Calculated properties

Crystal; Space group; System; Theory; Remark; Result
Sc₂Zr₂Se₃S₃; Pm; -; r2SCAN; -; "mean Se–neighbor distance (4 nearest neighbors) 2.720 Å; mean S–neighbor distance (4 nearest neighbors) 2.599 Å"
Na₂TlPS₄(100) surface; I4̄2m; 14.1 Å thin film; HSE06; -; "mean nearest-neighbour (NN) spacing 2.370 Å; film thickness (nucleus to nucleus) 13.15 Å; minimum atomic pair distance r_min 2.023 Å"
ordered K₀.₆Na₀.₄I(010) surface; Immm; 3.4 Å thin film; r²SCAN+D3(BJ)-ATM; -; ionization potential 5.93 eV
NaInGe; F4̄3m; Hg replacing Na, 1 out of 8; LDA; -; density of electronic states g(E) within roughly 0.4 eV on either side of the Fermi level 0.203 states/eV per atom
CaBi(110) surface; P4/mmm; 7.9 Å thin film; r2SCAN; -; electron work function 3.23 eV
CsAlTe₂(100) surface; C2/c; 11.1 Å thin film; r2SCAN; -; ionization potential 4.66 eV
AgIn₄(110) surface; I4/m; 9.8 Å thin film; PBEsol; doubtful: the cells may differ in a second way, such as a distortion that only some of them made, so their differences needn't come from the stated change; surface energy σ 0.46 J/m²
ordered Mg₀.₇₅Zn₀.₂₅O(010) surface; Cm; 4.9 Å thin film; r²SCAN+D3(BJ); -; surface energy σ 1.67 J/m²